formula	space group	case	theory	result
Au4Si	I-42m	-4.5% uniaxial strain along [110]	LDA	DOS within ~0.2 eV of E_F 0.132 states/eV per atom; uniaxial stress (tension positive) -4.003 GPa
ZnMgPtSb	F-43m	using the LiMgPtSb cell parameters	r²SCAN	DOS within ~0.2 eV of E_F 0.444 states/eV per atom; average electron speed at the Fermi level 7.775 10⁵ m/s